compound; space group; theory; result
BaPa(PO₄)₂; C2/c, #15; r²SCAN; size of the spin moment per protactinium atom with spin-orbit interaction included 0.76 μB
Ba₂InZrTe₅; Cmc2₁, #36; r2SCAN+rVV10; size of the spin moment per zirconium atom with spin-orbit interaction included 0.47 μB
Gd₂W₂O₉; Pbcn, #60; r²SCAN; size of the spin moment per gadolinium atom with spin-orbit interaction included 6.80 μB
V₃Te₂Se₄; P3m1, #156; r2SCAN+rVV10; size of the spin moment per vanadium atom with spin-orbit interaction included 1.13 μB